Within HSE06, the strontium nickel fluoride SrNiF6 (R-3m, rhombohedral) (pressurized to 16 GPa) is found to have a lowest optical phonon at the zone centre (negative if imaginary) of -104.1 cm⁻¹.

the platinum indium germanide Pt6InGe (P4/mmm, tetragonal) was studied in PBEsol, where its lowest optical phonon at the zone centre (negative if imaginary) equals 67.70 cm⁻¹.